| Crystal | Symmetry | System | Functional | Result |
|---|---|---|---|---|
| InAl3N3As | Pm | - | r2SCAN+SOC | density of electronic states g(E) within roughly 0.4 eV on either side of the Fermi level 0.042 states/eV per atom |
| ScTa2Al4 | I4/mmm | Hf substituting for Ta, 1 in 8 | DFT (r2SCAN) | density of electronic states g(E) within roughly 0.4 eV on either side of the Fermi level 0.461 states/eV per atom |
| RuSc₄Mg₃ | P4/mmm | (1 1 0) slab, 11.4 Å film | r2SCAN+SOC | electron work function 3.56 eV |
| Sn₂CdMg₃O₈ | Imm2 | - | hybrid DFT (HSE06) | calculated largest spacing between adjacent energy levels near the Fermi level 3.702 eV; calculated HOMO-LUMO gap 3.702 eV |
| Ge₃C | R-3m | (11-20) slab, 3.6 Å film | DFT (PBEsol) | surface energy per unit area 0.65 J m-2 |
| ZnNiPt₂ | I4/mmm | (1 0 0) slab, 9.7 Å film | WC | net magnetic moment μ 0.24 μB/atom |
| Pd2ZnIn | Fm-3m | (110) surface, 4.4 Å film | r2SCAN+D3(BJ) | surface energy per unit area 1.38 J m-2 |
| Heusler AlRu₂Nb | - | - | vdW-DF-cx | density of electronic states g(E) within roughly 0.4 eV on either side of the Fermi level 0.130 states/eV per atom |
| Sr3MgIn | Cmcm | (001) surface, 11.5 Å film | hybrid DFT (HSE06) | calculated E_gap 0.00 eV |
| Sb2S2Te | R3m | - | PBEsol+D3(BJ)-ATM | lowest optical-branch frequency at the BZ center (negative for an imaginary mode) 51.84 cm^-1 |
| Sc2CrH6 | Fm-3m | (111) surface, 3.7 Å film | hybrid DFT (HSE06) | calculated E_g^dir 1.485 eV |
| TaNi5 | C2/m | (100) surface, 11.4 Å film | hybrid DFT (HSE06) | calculated E_gap 0.00 eV |